Task: estimate the r2SCAN+rVV10 result for the reaction Ge2H6(g) → GeH3* + GeH3* (dissociative adsorption) at two bonded surface atoms (bare Ge and bare Ge) on otherwise H-covered Ge(110) (1.36 nm² cell).
Answer: Ge-Ge distance at the transition state (a bond that the reaction forms, shorter of two) 2.70 Å, Ge-Ge distance at the transition state (a bond that the reaction forms, longer of two) 2.73 Å, transition-state interatomic distance of the Ge–Ge bond broken in the reaction 2.65 Å and lower bound on the imaginary frequency of the transition state 148 1/cm